r2SCAN run on AgNiSnS4 (space group Imma, no. 74) finished: Fermi-level DOS including spin-orbit effects = 0.26 per eV per atom